DFT results

Formula & Symmetry & Method & per-atom electron population of the occupied Co(3d) states & Centre of gravity of the occupied Co 3d states with respect to the top of the valence band [eV] & per-atom electron population of the occupied O(2p) states & Centre of gravity of the occupied O 2p states with respect to the top of the valence band [eV] \\
\hline
Li$_2$SrCoO$_4$ & I$\bar{4}$2m & r2SCAN+U & 6.7 & -5.04 & 5.2 & -1.90 \\